Computed values

Task: estimate the DFT-PBEsol result for K3ScH2F4 (C2/m, #12) (remark: doubtful: the cell and its end members may not have kept one structure).
Answer: ΔE_mix vs. C2/m K3ScF6 and C2/m K3ScH6 -6.596 meV atom⁻¹